First-principles data

Q: What does vdW-DF give for hexagonal Ni₃GeSi (112̄0) (P6̄m2) (5.7 Å thin film) (remark: doubtful: it includes the strain energy of another functional's geometry)?
A: The surface energy σ is 1.43 J m-2.

Q: What does PET-OMat-S (machine-learned potential) give for hexagonal InAuSc (101̄0) (P6̄2m) (4.4 Å thin film)?
A: The surface energy σ is 1.02 J m-2.

Task: estimate the rev-vdW-DF2 result for tetragonal CuCsF₃ (100) (I4/mcm) (9.7 Å thin film) (remark: doubtful: it includes the strain energy of another functional's geometry).
Answer: surface energy σ 0.37 J m-2

Q: What does hybrid DFT (HSE06) give for the (101) surface of La3W2N6 (I4/mmm) (7.8 Å film) (remark: doubtful: it includes the strain energy of another functional's geometry)?
A: The surface energy σ is 1.27 J m-2.

Q: What does DFT-PBEsol give for half-Heusler SnAuEr (110) (4.7 Å thin film)?
A: The surface energy σ is 1.07 J m-2.

Q: What does hybrid DFT (HSE06) give for the (11-20) surface of Y2NiAs2 (P63/mmc) (8.1 Å film) (remark: doubtful: it includes the strain energy of another functional's geometry)?
A: The surface energy σ is 1.38 J m-2.

Task: estimate the DFT (r2SCAN) result for tetragonal CuBaSeF (100) (P4/nmm) (6.2 Å thin film).
Answer: surface energy σ 0.53 J m-2

Task: estimate the DFT-PBEsol result for monoclinic ordered AgTe₀.₅S₁.₅ (010) (Cc) (17.0 Å thin film).
Answer: surface energy σ 0.31 J m-2

Task: estimate the PET-OMat-S (machine-learned potential) result for the (110) surface of Sr3MgIn2 (P4/mmm) (5.7 Å film).
Answer: surface energy σ 0.38 J m-2

Q: What does DFT (r2SCAN) give for orthorhombic Pt₅Co₄Fe (110) (Pmmm) (4.3 Å thin film)?
A: The surface energy σ is 1.81 J m-2.

Q: What does DFT-PBEsol give for orthorhombic ordered InP₀.₂As₀.₈ (100) (Imm2) (6.4 Å thin film)?
A: The surface energy σ is 0.62 J m-2.

Task: estimate the DFT-PBEsol result for the (110) surface of CrCo4 (I4/m) (11.6 Å film) (remark: doubtful).
Answer: surface energy σ 3.42 J m-2

Task: estimate the DFT-PBEsol result for monoclinic Y₄SrSe₅ (110) (C2/m) (7.7 Å thin film).
Answer: surface energy σ 1.04 J m-2

Task: estimate the hybrid DFT (HSE06) result for the (110) surface of MgTi2Nb (P4/mmm) (7.0 Å film) (remark: doubtful: it includes the strain energy of another functional's geometry).
Answer: surface energy σ 1.85 J m-2

Q: What does PET-OMat-S (machine-learned potential) give for hexagonal AlHf₂B₆ (101̄0) (P6/mmm) (4.6 Å thin film)?
A: The surface energy σ is 3.05 J m-2.

Task: estimate the hybrid DFT (HSE06) result for the (001) surface of LaGa3 (C2/m) (6.9 Å film) (remark: doubtful: it includes the strain energy of another functional's geometry).
Answer: surface energy σ 1.07 J m-2

Q: What does PET-OMAD-S (machine-learned potential) give for orthorhombic Zn₂CuPd₆ (100) (Fmmm) (6.0 Å thin film)?
A: The surface energy σ is 1.69 J m-2.

Q: What does PET-OMat-S (machine-learned potential) give for orthorhombic PbTlBr₃ (100) (Cmcm) (8.7 Å thin film)?
A: The surface energy σ is 0.14 J m-2.

Task: estimate the DFT-PBEsol result for orthorhombic Mo₃Nb₂Ti (100) (Cmm2) (9.5 Å thin film).
Answer: surface energy σ 3.02 J m-2

Task: estimate the hybrid DFT (HSE06) result for the (11-20) surface of Zr2AlC (R-3m) (8.2 Å film) (remark: doubtful: it includes the strain energy of another functional's geometry).
Answer: surface energy σ 2.32 J m-2

Task: estimate the DFT-PBEsol result for orthorhombic Sn₂SbSe₄ (100) (Fdd2) (6.9 Å thin film).
Answer: surface energy σ 0.31 J m-2

Task: estimate the DFT (r2SCAN) result for monoclinic RuTl₂Cl₂Br₄ (001) (C2/m) (11.6 Å thin film).
Answer: surface energy σ 0.09 J m-2

Task: estimate the DFT (r2SCAN) result for the (001) surface of Au5Ag6Ga (Immm) (17.9 Å film).
Answer: surface energy σ 1.00 J m-2

Task: estimate the DFT-PBEsol result for monoclinic In₃Se₂S₂ (010) (C2/m) (3.9 Å thin film).
Answer: surface energy σ 0.36 J m-2

Task: estimate the DFT-PBEsol result for rhombohedral AgPdPt₂Mg₄ (112̄0) (R3̄m) (11.2 Å thin film).
Answer: surface energy σ 1.22 J m-2

Q: What does DFT-PBEsol give for monoclinic Zn₆PdSc₂ (100) (C2/m) (9.0 Å thin film)?
A: The surface energy σ is 1.23 J m-2.

Q: What does MS1 give for the (110) surface of Mg3RhAg2 (P4/mmm) (11.2 Å film) (remark: doubtful: it includes the strain energy of another functional's geometry)?
A: The surface energy σ is 1.21 J m-2.

Q: What does DFT (r2SCAN) give for monoclinic Sn₂Au₂Sr (010) (P2₁/m) (4.6 Å thin film)?
A: The surface energy σ is 0.61 J m-2.

Q: What does MACE-MPA-0 (machine-learned potential) give for the (10-11) surface of Mn2Fe4Ni (R-3m) (10.5 Å film)?
A: The surface energy σ is 2.62 J m-2.

Task: estimate the hybrid DFT (HSE06) result for the (110) surface of CrRu2Zn (P4/mmm) (6.1 Å film) (remark: doubtful: it includes the strain energy of another functional's geometry).
Answer: surface energy σ 2.70 J m-2

Q: What does DFT-PBEsol give for the (101) surface of ZrTiPd (P4/mmm) (12.2 Å film)?
A: The surface energy σ is 2.10 J m-2.

Task: estimate the PET-OMat-S (machine-learned potential) result for monoclinic FeMgF₄ (001) (C2/c) (5.3 Å thin film).
Answer: surface energy σ 0.62 J m-2